Calculated properties

HSE06 on r2SCAN geometries gives an O atom (bonded to 1 Ga and 3 Zn; 2.68 Å from the defect) at interstitial H (charge -1; as H on metal; nearest metals Zn at 1.6 Å, Ga at 2.0 Å, Zn at 2.2 Å, Zn at 2.8 Å and Ga at 2.9 Å) in amorphous InGaZnO4 (cooled at 3 K/ps) (remark: such values missed their lab check; a learned potential made the glass; usually not the lowest form at this charge) a quadrupole coupling C_Q of ¹⁷O of 2.01 MHz.